Computed values

crystal  space group  case  functional  remark  bulk modulus [GPa]
magnesium mercury zinc sulfide (Mg2Hg2ZnS5)  R3m  -  PET-OMat-S (machine-learned potential)  -  54
TeSe  P6_3/mmc  -  PBEsol  -  59
MgMn2SSe2  Imm2  -  HSE06  not the ground state  54
BiGaSeO6  P312  with the lattice vectors of BiGaTeO6  PBEsol  -  109
intermetallic NbW4Cr5  P4/mmm  -  PET-OMat-S (machine-learned potential)  -  253
Mg4SSe2Te  I-42m  -  AM05  -  45
magnesium indium tin oxide (MgIn2SnO6)  P-6m2  -  MACE-MPA-0 (machine-learned potential)  -  138
In5GaP5As  P3m1  -  GFN1-xTB (tight binding)  -  66
ytterbium cadmium phosphide (YbCd2P2)  P-3m1  -  r2SCAN  -  65
magnesium cadmium zinc oxide (MgCd2Zn2O5)  P1  -  PBEsol  doubtful: it relaxed to a cell whose proportions differ from the given one's by over 8%  119
ordered Mg1.5Zn0.5Pd  Cmmm  -  PET-OMAD-S (machine-learned potential)  -  82
intermetallic CrGa3  I4/mmm  -  PET-OMat-S (machine-learned potential)  not the ground state  76
Sn3MgS4  Pm-3m  -  PET-OMat-S (machine-learned potential)  -  60
Co6PdNi  Pmm2  -  MACE-MPA-0 (machine-learned potential)  -  194
Mg2GeS4  P-3m1  on the lattice of Mg2SiS4  r2SCAN  -  65
intermetallic SrAl2  P6/mmm  with the lattice vectors of SrGa2  PBEsol  -  61